Sn5Ge2Si3 (Imm2); r2SCAN meta-GGA; lowest Γ-point phonon frequency excluding acoustic modes (imaginary reported as negative): 33.84 cm⁻¹
Ga2Ti6P (P-62m); DFT (PBEsol); lowest Γ-point phonon frequency excluding acoustic modes (imaginary reported as negative): 133.7 cm⁻¹; 300 K lattice-scattering resistivity in the basal plane: 104.9 μΩ·cm; phonon-limited resistivity along the c axis at 300 K: 18.85 μΩ·cm; λ_e-ph: 0.282; electronic mean free path ℓ at 300 K: 4.676 nm
Ru4NiCo3 (Im-3m); MACE-MPA-0 (machine-learned potential); lowest Γ-point phonon frequency excluding acoustic modes (imaginary reported as negative): -150.7 cm⁻¹
LuAsTe (P4/nmm); HSE06 hybrid DFT; lowest Γ-point phonon frequency excluding acoustic modes (imaginary reported as negative): -113.8 cm⁻¹